crystal & case & functional & remark & result \\
\hline
layer of F adatoms on tetragonal MoSi$_{2}$(110) with Mo/Si termination & A = 1.25 nm² & optB88-vdW//rev-vdW-DF2 & not checked against measurements; at best metastable in rev-vdW-DF2 & mean energy of formation per adsorbate from F$_{2}$(g) at 16.8 per nm² -3.24 eV \\
an adlayer of tmm on Ru(10-15) & 1.35 nm² cell, tmm: trimethylenemethane & r2SCAN+rVV10//rev-vdW-DF2 & lies above a mixture of thinner and denser layers in rev-vdW-DF2; may be too high, as it was run without spin & mean formation energy per adsorbate at 2.2 per nm², against CH$_{4}$(g) and H$_{2}$(g) 2.36 eV \\
Al(CH$_{3}$)(ads) on Co(0001) & A = 0.85 nm² & r2SCAN+rVV10//rev-vdW-DF2 & not checked against measurements; its magnetic state may differ from rev-vdW-DF2's & adlayer formation energy per adsorbate at 4.7/nm², with bulk Al, gaseous CH$_{4}$ and gaseous H$_{2}$ as reference states -0.61 eV; adlayer formation energy per adsorbate at 5.9/nm², with bulk Al, gaseous CH$_{4}$ and gaseous H$_{2}$ as reference states -0.59 eV; adlayer formation energy per adsorbate at 7.1/nm², with bulk Al, gaseous CH$_{4}$ and gaseous H$_{2}$ as reference states -0.60 eV; adlayer formation energy per adsorbate at 8.2/nm², with bulk Al, gaseous CH$_{4}$ and gaseous H$_{2}$ as reference states -0.57 eV; adlayer formation energy per adsorbate at 9.4/nm², with bulk Al, gaseous CH$_{4}$ and gaseous H$_{2}$ as reference states -0.38 eV; adlayer formation energy per adsorbate at 10.6/nm², with bulk Al, gaseous CH$_{4}$ and gaseous H$_{2}$ as reference states -0.27 eV \\
RuSi(110) surface in the CsCl structure, terminated by Ru and Si together, with adsorbed Cl atoms & A = 0.97 nm² & RPBE//rev-vdW-DF2 & not checked against measurements & mean energy of formation per adsorbate from Cl$_{2}$(g) at 1.0 per nm² -1.22 eV; mean energy of formation per adsorbate from Cl$_{2}$(g) at 3.1 per nm² -1.24 eV; mean energy of formation per adsorbate from Cl$_{2}$(g) at 4.1 per nm² -1.28 eV; mean energy of formation per adsorbate from Cl$_{2}$(g) at 5.1 per nm² -1.24 eV; mean energy of formation per adsorbate from Cl$_{2}$(g) at 6.2 per nm² -1.23 eV; mean energy of formation per adsorbate from Cl$_{2}$(g) at 7.2 per nm² -1.16 eV \\
an adlayer of atomic I on Al-terminated Al3Ta(110) & 1.4 nm² cell & r2SCAN+rVV10//rev-vdW-DF2 & not checked against measurements & mean energy of formation per adsorbate from I2(g) at 6.5 per nm² -1.51 eV \\
an adlayer of (CH3)3CN on N-terminated ε-TaN(10-11) & 1.96 nm² cell & optB88-vdW//rev-vdW-DF2 & not checked against measurements & integral formation energy per adsorbate at 3.6 nm⁻² coverage, vs. CH$_{4}$(g), NH$_{3}$(g) and H$_{2}$(g) 0.58 eV \\
Si-terminated CoSi$_{2}$(111) with an adlayer of NH$_{2}$ & A = 1.12 nm² & optB88-vdW//rev-vdW-DF2 & not checked against measurements & mean formation energy per adsorbate at 0.9 per nm², against NH$_{3}$(g) and H$_{2}$(g) -0.85 eV; mean formation energy per adsorbate at 3.6 per nm², against NH$_{3}$(g) and H$_{2}$(g) -0.73 eV; mean formation energy per adsorbate at 5.4 per nm², against NH$_{3}$(g) and H$_{2}$(g) -0.70 eV; mean formation energy per adsorbate at 8.1 per nm², against NH$_{3}$(g) and H$_{2}$(g) -0.69 eV \\
cyclopentadienyl adlayer on Si-terminated Mo$_{3}$Si(110) & A = 2.03 nm² & optB88-vdW//rev-vdW-DF2 & not checked against measurements & mean formation energy per adsorbate at 0.5 per nm², against CH$_{4}$(g) and H$_{2}$(g) 5.22 eV; mean formation energy per adsorbate at 1.5 per nm², against CH$_{4}$(g) and H$_{2}$(g) 5.17 eV; mean formation energy per adsorbate at 2.0 per nm², against CH$_{4}$(g) and H$_{2}$(g) 5.16 eV; mean formation energy per adsorbate at 2.5 per nm², against CH$_{4}$(g) and H$_{2}$(g) 5.18 eV; mean formation energy per adsorbate at 3.0 per nm², against CH$_{4}$(g) and H$_{2}$(g) 5.25 eV; mean formation energy per adsorbate at 3.4 per nm², against CH$_{4}$(g) and H$_{2}$(g) 5.33 eV \\
CH$_{2}$CHCH$_{2}$ adlayer on the Si-terminated RhSi(011) surface (MnP-type structure, axes b < a < c) & A = 1.58 nm² & optB88-vdW//rev-vdW-DF2 & not checked against measurements; a forced packing, past saturation & mean formation energy per adsorbate at 8.2 per nm², against CH$_{4}$(g) and H$_{2}$(g) 3.46 eV \\
an adlayer of CHC on W(110) & 1.14 nm² cell & rev-vdW-DF2 & a forced packing, past saturation & mean formation energy per adsorbate at 7.9 per nm², against CH$_{4}$(g) and H$_{2}$(g) 1.73 eV \\
overlayer of SiH$_{3}$ on Si-terminated C54-phase TiSi$_{2}$(111) & A = 1.36 nm² & rev-vdW-DF2 & not checked against measurements; lies above a mixture of thinner and denser layers in rev-vdW-DF2 & mean formation energy per adsorbate at 5.9 per nm², against SiH$_{4}$(g) and H$_{2}$(g) -0.30 eV \\
OH-covered Si-terminated IrSi(011) (cell axes b < a < c) & A = 1.57 nm² & RPBE//rev-vdW-DF2 & not checked against measurements; the surface itself rearranges; lies above a mixture of thinner and denser layers in rev-vdW-DF2; the thin slab's top layer has slid & mean formation energy per adsorbate at 15.3 per nm², against H$_{2}$O(g) and H$_{2}$(g) 0.03 eV \\
adlayer of MeCp on Hf/N-terminated HfN(100) & A = 1.03 nm² & r2SCAN+rVV10//rev-vdW-DF2 & not checked against measurements; a forced packing, past saturation; the program warned about an electronic state & mean formation energy per adsorbate at 4.9 per nm², against CH$_{4}$(g) and H$_{2}$(g) 6.29 eV \\
Al adlayer on the Pt(111) surface & A = 1.29 nm² & optB88-vdW//rev-vdW-DF2 & not checked against measurements & E$_{form}$ per adsorbate (mean, 14.8 nm⁻², μ_Al = bulk Al) -1.08 eV; E$_{form}$ per adsorbate (mean, 15.5 nm⁻², μ_Al = bulk Al) -0.95 eV \\
(CH$_{3}$)$_{3}$CN(ads) on Mo(321) & A = 1.67 nm² & r2SCAN+rVV10//rev-vdW-DF2 & not checked against measurements & integral formation energy per adsorbate at 0.6 nm⁻² coverage, vs. CH$_{4}$(g), NH$_{3}$(g) and H$_{2}$(g) 1.02 eV; integral formation energy per adsorbate at 1.2 nm⁻² coverage, vs. CH$_{4}$(g), NH$_{3}$(g) and H$_{2}$(g) 0.99 eV; integral formation energy per adsorbate at 1.8 nm⁻² coverage, vs. CH$_{4}$(g), NH$_{3}$(g) and H$_{2}$(g) 1.00 eV; integral formation energy per adsorbate at 2.4 nm⁻² coverage, vs. CH$_{4}$(g), NH$_{3}$(g) and H$_{2}$(g) 1.02 eV; integral formation energy per adsorbate at 3.0 nm⁻² coverage, vs. CH$_{4}$(g), NH$_{3}$(g) and H$_{2}$(g) 1.13 eV; integral formation energy per adsorbate at 3.6 nm⁻² coverage, vs. CH$_{4}$(g), NH$_{3}$(g) and H$_{2}$(g) 1.21 eV \\
adlayer of dmap on Al-terminated θ-CuAl2(001) & 1.83 nm² cell, dmap: 1-dimethylamino-2-propoxide & rev-vdW-DF2 & not checked against measurements; the surface itself rearranges; at best metastable in rev-vdW-DF2; may be far too high, as forms that rebuild the surface were set aside & mean energy of formation per adspecies at a surface density of 5.5 nm⁻², relative to CH$_{4}$, H$_{2}$O, NH$_{3}$ and H$_{2}$ gases 4.30 eV \\
CHC(ads) on Ir(111) & A = 1.03 nm² & rev-vdW-DF2 & the surface itself rearranges; at best metastable in rev-vdW-DF2; lies above a mixture of thinner and denser layers in rev-vdW-DF2 & mean formation energy per adsorbate at 7.8 per nm², against CH$_{4}$(g) and H$_{2}$(g) 3.35 eV \\
an adlayer of atomic O on Si-terminated tetragonal WSi2(112) & 1.24 nm² cell & rev-vdW-DF2 & not checked against measurements; the surface itself rearranges; may be far too high, as forms that rebuild the surface were set aside & mean energy of formation per adsorbate from O$_{2}$(g) at 12.1 per nm² -3.74 eV; mean energy of formation per adsorbate from O$_{2}$(g) at 12.9 per nm² -3.72 eV; mean energy of formation per adsorbate from O$_{2}$(g) at 14.5 per nm² -3.67 eV; mean energy of formation per adsorbate from O$_{2}$(g) at 16.1 per nm² -3.62 eV \\
C adlayer on the Ni(111) surface & A = 0.85 nm² & rev-vdW-DF2 & not checked against measurements & mean formation energy per adsorbate at 1.2 per nm², against CH$_{4}$(g) and H$_{2}$(g) 1.47 eV; mean formation energy per adsorbate at 4.7 per nm², against CH$_{4}$(g) and H$_{2}$(g) 1.48 eV \\
an adlayer of CH2CHCH2 on Al/Ni-terminated NiAl(110) & 0.94 nm² cell & optB88-vdW//rev-vdW-DF2 & not checked against measurements & mean formation energy per adsorbate at 1.1 per nm², against CH$_{4}$(g) and H$_{2}$(g) 2.88 eV; mean formation energy per adsorbate at 2.1 per nm², against CH$_{4}$(g) and H$_{2}$(g) 2.98 eV; mean formation energy per adsorbate at 3.2 per nm², against CH$_{4}$(g) and H$_{2}$(g) 3.02 eV; mean formation energy per adsorbate at 4.3 per nm², against CH$_{4}$(g) and H$_{2}$(g) 3.03 eV; mean formation energy per adsorbate at 5.3 per nm², against CH$_{4}$(g) and H$_{2}$(g) 3.28 eV; mean formation energy per adsorbate at 8.5 per nm², against CH$_{4}$(g) and H$_{2}$(g) 3.72 eV \\
Cl adlayer on the Al-terminated RuAl(100) surface & A = 1.07 nm² & rev-vdW-DF2 & not checked against measurements; the surface itself rearranges; at best metastable in rev-vdW-DF2 & mean energy of formation per adsorbate from Cl$_{2}$(g) at 12.1 per nm² -1.76 eV \\
atomic N adlayer on the Sc/Si-terminated ScSi(010) surface (c < a < b) & A = 1.16 nm² & RPBE//rev-vdW-DF2 & not checked against measurements; the surface itself rearranges; lies above a mixture of thinner and denser layers in rev-vdW-DF2; the thin slab's top layer has slid & mean energy of formation per adsorbate from N$_{2}$(g) at 12.0 per nm² -0.77 eV \\
H adlayer on the Si-terminated TaSi$_{2}$(10$\bar{1}$2) surface & A = 1.53 nm² & r2SCAN+rVV10//rev-vdW-DF2 & not checked against measurements & mean energy of formation per adsorbate from H$_{2}$(g) at 0.7 per nm² -0.46 eV; mean energy of formation per adsorbate from H$_{2}$(g) at 2.0 per nm² -0.46 eV; mean energy of formation per adsorbate from H$_{2}$(g) at 3.9 per nm² -0.36 eV; mean energy of formation per adsorbate from H$_{2}$(g) at 7.9 per nm² -0.29 eV; mean energy of formation per adsorbate from H$_{2}$(g) at 9.8 per nm² -0.27 eV; mean energy of formation per adsorbate from H$_{2}$(g) at 13.8 per nm² -0.25 eV \\
OH(ads) on Cu(111) & A = 0.9 nm² & optB88-vdW//rev-vdW-DF2 & at best metastable in rev-vdW-DF2 & mean formation energy per adsorbate at 11.1 per nm², against H$_{2}$O(g) and H$_{2}$(g) 0.04 eV \\
an adlayer of Al(CH3) on Al/Sc-terminated Al3Sc(111) & 1.16 nm² cell & optB88-vdW//rev-vdW-DF2 & not checked against measurements; at best metastable in rev-vdW-DF2; a forced packing, past saturation & adlayer formation energy per adsorbate at 11.2/nm², with bulk Al, gaseous CH$_{4}$ and gaseous H$_{2}$ as reference states 0.58 eV \\
an adlayer of CH3CH(CH3)O on Si/Ti-terminated Ti5Si3(0001) & 1.44 nm² cell & optB88-vdW//rev-vdW-DF2 & not checked against measurements & integral formation energy per adsorbate at 2.1 nm⁻² coverage, vs. CH$_{4}$(g), H$_{2}$O(g) and H$_{2}$(g) -0.74 eV \\
an adlayer of NH2 on Si-terminated PtSi(011) (axes b < a < c) & 1.58 nm² cell & RPBE//rev-vdW-DF2 & not checked against measurements; the surface itself rearranges & mean formation energy per adsorbate at 10.1 per nm², against NH$_{3}$(g) and H$_{2}$(g) -0.19 eV \\
an adlayer of atomic C on Al/Ir-terminated IrAl(110) & 1.02 nm² cell & RPBE//rev-vdW-DF2 & not checked against measurements & mean formation energy per adsorbate at 1.0 per nm², against CH$_{4}$(g) and H$_{2}$(g) 2.75 eV; mean formation energy per adsorbate at 3.9 per nm², against CH$_{4}$(g) and H$_{2}$(g) 3.03 eV; mean formation energy per adsorbate at 4.9 per nm², against CH$_{4}$(g) and H$_{2}$(g) 3.17 eV; mean formation energy per adsorbate at 5.9 per nm², against CH$_{4}$(g) and H$_{2}$(g) 3.22 eV \\
OH adlayer on the Al/Co-terminated CoAl(110) surface & A = 0.91 nm² & optB88-vdW//rev-vdW-DF2 & not checked against measurements; the surface itself rearranges; at best metastable in rev-vdW-DF2 & mean formation energy per adsorbate at 15.4 per nm², against H$_{2}$O(g) and H$_{2}$(g) -0.91 eV \\
acac adlayer/NiSi(111) (Ni/Si termination) & 1.54 nm² cell, acac: acetylacetonate & RPBE//rev-vdW-DF2 & not checked against measurements & integral formation energy per adsorbate at 0.6 nm⁻² coverage, vs. CH$_{4}$(g), H$_{2}$O(g) and H$_{2}$(g) 5.35 eV; integral formation energy per adsorbate at 1.3 nm⁻² coverage, vs. CH$_{4}$(g), H$_{2}$O(g) and H$_{2}$(g) 5.32 eV; integral formation energy per adsorbate at 1.9 nm⁻² coverage, vs. CH$_{4}$(g), H$_{2}$O(g) and H$_{2}$(g) 5.41 eV; integral formation energy per adsorbate at 2.6 nm⁻² coverage, vs. CH$_{4}$(g), H$_{2}$O(g) and H$_{2}$(g) 5.58 eV \\
an adlayer of atomic H on Al/Rh-terminated RhAl(110) & 1.01 nm² cell & r2SCAN+rVV10//rev-vdW-DF2 & not checked against measurements & mean energy of formation per adsorbate from H$_{2}$(g) at 1.0 per nm² -0.60 eV; mean energy of formation per adsorbate from H$_{2}$(g) at 4.0 per nm² -0.56 eV; mean energy of formation per adsorbate from H$_{2}$(g) at 5.9 per nm² -0.56 eV; mean energy of formation per adsorbate from H$_{2}$(g) at 7.9 per nm² -0.54 eV; mean energy of formation per adsorbate from H$_{2}$(g) at 11.9 per nm² -0.43 eV; mean energy of formation per adsorbate from H$_{2}$(g) at 13.8 per nm² -0.40 eV \\